{"compound": "MgZnSe2", "space_group": "R3m", "system": "(11-20) surface, 16.6 Å film", "method": "DFT (PBE)", "ionization potential [eV]": 5.91}
{"compound": "orthorhombic tungsten molybdenum oxide WMoO₆", "space_group": "Pmn2₁, #31", "system": "nanosheet, 2 layers", "method": "r2SCAN+rVV10", "cleavage energy [J/m²]": 0.45}
{"compound": "tetragonal intermetallic Ti₂CuAl", "space_group": "P4/mmm, #123", "system": "neutral Cu on the Al site, 32-atom cell", "method": "DFT (PBEsol)", "mean outward shift of the defect site's first shell of neighbours [Å]": -0.015, "largest shift of a host atom [Å]": 0.028}
{"compound": "zinc-blende SiGe", "method": "DFT (PBE)", "calculated smallest direct gap [eV]": 1.707}
{"compound": "Tl3VSe4", "space_group": "I-43m", "system": "P substituting for Se, 1 in 16", "method": "DFT (PBEsol)", "net spin moment of the cell [μB]": 1.001, "largest spin moment on one atom [μB]": 0.154}
{"compound": "rhombohedral magnesium zinc oxide MgZnO₂", "space_group": "R3̄m, #166", "system": "(101̄0) surface, 4.3 Å film", "method": "HSE06@PBE", "calculated band gap [eV]": 2.52, "measured": "Mg0.5Zn0.5O (alloy): band gap = 4.5 eV (film)"}
{"compound": "CsCl-type LiAg", "method": "LDA (VWN)", "remark": "doubtful", "mean Fermi velocity [10⁵ m/s]": 8.634}
{"compound": "W4SSe7", "space_group": "Pm", "system": "neutral W vacancy (site 2 of 4), 24-atom cell, from the pure elements", "method": "optB86b-vdW", "remark": "doubtful: it includes the strain energy of another functional's geometry", "formation energy [eV]": 4.71}
{"compound": "monoclinic Cd₂P₃I", "space_group": "C2/c, #15", "method": "DFT (PBEsol)", "mean distance from I to its 4 nearest neighbours [Å]": 3.106}
{"compound": "monoclinic manganese nickel fluoride Mn₃NiF₈", "space_group": "P2/m, #10", "method": "DFT (r2SCAN)", "largest spin moment on one atom [μB]": 4.600}
{"compound": "SrLiSn", "space_group": "P63/mmc", "system": "In substituting for Sn, 25% In", "method": "LDA+SOC", "density of states within about 0.4 eV of the Fermi level [states/eV per atom]": 0.303}
{"compound": "Ti₂WSSe₅", "system": "nanosheet", "method": "DFT (PBEsol)", "remark": "doubtful: it includes the strain energy of another functional's geometry", "energy of mixing from Ti3SSe5 and W3SSe5 as such sheets [meV/atom]": 37.99}
{"compound": "rhombohedral magnesium indium selenide", "space_group": "R3̄m, #166", "system": "nanosheet, 2 layers", "method": "DFT (PBE)", "ionization potential [eV]": 5.24}
{"compound": "CdMnCl4", "space_group": "C2/m", "method": "DFT (LDA)", "volume [Å³ per atom]": 22.1}
{"compound": "trigonal Zn₂SeTe", "space_group": "P3m1, #156", "system": "(112̄0) surface, 4.2 Å film", "method": "HSE06@PBE", "ionization potential [eV]": 6.40}
{"compound": "Heusler Co2MnSi", "space_group": "Fm-3m", "system": "Sn substituting for Si, 1 in 8", "method": "DFT (PBEsol)", "remark": "doubtful: the average over energy may be far from the value at the Fermi level itself, and can even change the other way", "spin polarisation near the Fermi level [%]": 56.27}
{"compound": "trigonal WMo₃S₄Se₄", "space_group": "P3m1, #156", "system": "neutral Se vacancy defect (site 3 of 4), 36-atom cell", "method": "HSE06@PBE", "calculated widest gap near the Fermi level [eV]": 0.981, "calculated gap between filled and empty levels [eV]": 0.981}
{"compound": "NbMoS2Se2", "space_group": "P3m1", "method": "RPBE", "remark": "doubtful", "density of states within about 0.4 eV of the Fermi level [states/eV per atom]": 0.381}
{"compound": "triclinic Sb₄Se₃Te₃", "space_group": "P1̄, #2", "system": "Si atom occupying a Sb lattice site (site 2 of 2), 1 in 12", "method": "rev-vdW-DF2", "substitution energy [eV]": 0.71}
{"compound": "gamma-trigermanium tetranitride", "space_group": "Fd3̄m, #227", "method": "DFT (LDA)", "calculated widest gap near the Fermi level [eV]": 2.186, "calculated gap between filled and empty levels [eV]": 2.186}
{"compound": "orthorhombic niobium vanadium oxide NbV₃O₈", "space_group": "Pmm2, #25", "method": "optB86b-vdW", "remark": "doubtful: it includes the strain energy of another functional's geometry", "formation energy [eV per atom]": -2.47}
{"compound": "monoclinic Cd₂MgZnS₃Te", "space_group": "Pm, #6", "method": "DFT (r2SCAN)", "lattice constant a [Å]": 6.770, "lattice constant b [Å]": 4.189, "lattice constant c [Å]": 7.181}
{"compound": "orthorhombic intermetallic TaNbW₁₂", "space_group": "Cmmm, #65", "method": "PET-OMAD-S (machine-learned potential)", "volume [Å³ per atom]": 15.9}
{"compound": "C", "space_group": "Fd-3m", "system": "(111) surface, 8.2 Å film, hydrogen-capped", "method": "DFT (PBEsol)", "surface energy relative to the bulk and H2 molecules [J/m²]": -0.920}